Simulation summary

r2SCAN meta-GGA predicts that the sodium indium selenide NaInSe₂ (R-3m) has a theoretical density of 5.12 g/cm3, an E_hull (compound itself excluded from the hull) of -45 meV per atom and an atomization energy per atom of 3.15 eV atom⁻¹.
r²SCAN+rVV10 predicts that SnNbTe6 (C2/m) has a theoretical density of 6.67 g/cm3, an E_hull (compound itself excluded from the hull) of 56 meV per atom, an atomization energy per atom of 3.42 eV atom⁻¹ and an electronic DOS g(EF) of 0.53 per eV per atom.
r²SCAN+rVV10 predicts that the gadolinium gallium oxide Gd₃GaO₆ (Cmc2₁) has a theoretical density of 7.72 g/cm3, an E_hull (compound itself excluded from the hull) of -12 meV per atom and an atomization energy per atom of 6.71 eV atom⁻¹.
r2SCAN meta-GGA gives LaCr2B6 (Immm) a theoretical density of 5.85 g/cm3, an E_hull (compound itself excluded from the hull) of 28 meV per atom, an atomization energy per atom of 5.85 eV atom⁻¹ and an electronic DOS g(EF) of 0.32 per eV per atom.
r²SCAN+rVV10 gives the magnesium mercury cadmium telluride MgHg₂CdTe₄ (I-42m) a theoretical density of 6.33 g/cm3, an E_hull (compound itself excluded from the hull) of 10 meV per atom and an atomization energy per atom of 2.27 eV atom⁻¹.
r2SCAN meta-GGA gives the lanthanum ruthenium silicide LaRuSi₃ (I4mm) a theoretical density of 5.95 g/cm3, an E_hull (compound itself excluded from the hull) of 5 meV per atom, an atomization energy per atom of 5.57 eV atom⁻¹ and an electronic DOS g(EF) of 0.37 per eV per atom.
r2SCAN meta-GGA gives the gallium niobium oxide Ga₄NbO₈ (C2/m) a theoretical density of 5.56 g/cm3, an E_hull (compound itself excluded from the hull) of 32 meV per atom and an atomization energy per atom of 5.34 eV atom⁻¹.
r²SCAN+rVV10 gives Ca3InSn3 (C2/m) a theoretical density of 4.85 g/cm3, an E_hull (compound itself excluded from the hull) of 33 meV per atom, an atomization energy per atom of 3.47 eV atom⁻¹ and an electronic DOS g(EF) of 0.40 per eV per atom.
r2SCAN meta-GGA predicts that the barium aluminum oxide Ba₃AlO₅ (Pnma) has a theoretical density of 5.57 g/cm3, an E_hull (compound itself excluded from the hull) of 43 meV per atom and an atomization energy per atom of 5.50 eV atom⁻¹.
r²SCAN+rVV10 gives the scandium iridium antimonide Sc₆IrSb₂ (P-62m) a theoretical density of 5.87 g/cm3, an E_hull (compound itself excluded from the hull) of 6 meV per atom, an atomization energy per atom of 5.16 eV atom⁻¹ and an electronic DOS g(EF) of 0.57 per eV per atom.
r²SCAN+rVV10 gives Sn₃Sb₂Te₆ (R-3m) (NM calculation) a theoretical density of 6.35 g/cm3, an atomization energy per atom of 3.02 eV atom⁻¹ and an electronic DOS g(EF) of 0.041 per eV per atom.
r2SCAN meta-GGA gives ScFeC2 (P4/nmm) a theoretical density of 5.01 g/cm3, an E_hull (compound itself excluded from the hull) of 40 meV per atom, an atomization energy per atom of 6.27 eV atom⁻¹ and an electronic DOS g(EF) of 0.27 per eV per atom.
r²SCAN+rVV10 predicts that CuMg₈Cd₁₆Zn₇Se₃₂ (C2) has a theoretical density of 5.01 g/cm3, an E_hull (compound itself excluded from the hull) of 23 meV per atom and an atomization energy per atom of 3.05 eV atom⁻¹.
r2SCAN meta-GGA predicts that Zr₆Rh₇Al₁₆ intermetallic (Fm-3m) has a theoretical density of 6.11 g/cm3, an E_hull (compound itself excluded from the hull) of -17 meV per atom, an atomization energy per atom of 5.37 eV atom⁻¹ and an electronic DOS g(EF) of 0.49 per eV per atom.
r2SCAN meta-GGA predicts that the yttrium aluminum oxide Y₄Al₄O₁₁ (P1) has a theoretical density of 5.23 g/cm3, an E_hull (compound itself excluded from the hull) of 82 meV per atom and an atomization energy per atom of 6.72 eV atom⁻¹.
r2SCAN meta-GGA gives TiCo2Be (Fm-3m) a theoretical density of 6.82 g/cm3, an E_hull (compound itself excluded from the hull) of -43 meV per atom, an atomization energy per atom of 4.83 eV atom⁻¹ and an electronic DOS g(EF) of 0.08 per eV per atom.
B3LYP gives PbCd11(CN2)12 (C2/m) a theoretical density of 4.73 g/cm3 and an E_hull (compound itself excluded from the hull) of 95 meV per atom.
r2SCAN meta-GGA gives Fe₃Ni₃Pt₂ intermetallic (Fmmm) a theoretical density of 12.24 g/cm3, an E_hull (compound itself excluded from the hull) of 12 meV per atom, an atomization energy per atom of 5.15 eV atom⁻¹ and an electronic DOS g(EF) of 0.57 per eV per atom.
r²SCAN+rVV10 predicts that the lithium calcium chloride Li₆CaCl₈ (Fm-3m) has a theoretical density of 2.18 g/cm3, an E_hull (compound itself excluded from the hull) of 35 meV per atom and an atomization energy per atom of 3.72 eV atom⁻¹.
r²SCAN+rVV10 predicts that Sr3Ir (Pnma) has a theoretical density of 5.43 g/cm3, an E_hull (compound itself excluded from the hull) of 43 meV per atom, an atomization energy per atom of 3.49 eV atom⁻¹ and an electronic DOS g(EF) of 0.54 per eV per atom.
r²SCAN+U gives the titanium oxide Ti₉O₁₇ (P-1) a theoretical density of 4.23 g/cm3 and an E_hull (compound itself excluded from the hull) of 5 meV per atom.
r2SCAN meta-GGA gives the potassium terbium telluride KTbTe₂ (R-3m) a theoretical density of 5.25 g/cm3 and an E_hull (compound itself excluded from the hull) of -152 meV per atom.
r2SCAN meta-GGA gives MnCo₂Ga₃ intermetallic (P4/mmm) a theoretical density of 8.52 g/cm3, an E_hull (compound itself excluded from the hull) of 51 meV per atom, an atomization energy per atom of 3.71 eV atom⁻¹ and an electronic DOS g(EF) of 0.45 per eV per atom.
r²SCAN+rVV10 gives Ni₂Te₄Br (R-3m) a theoretical density of 7.14 g/cm3, an E_hull (compound itself excluded from the hull) of 17 meV per atom, an atomization energy per atom of 3.33 eV atom⁻¹ and an electronic DOS g(EF) of 0.23 per eV per atom.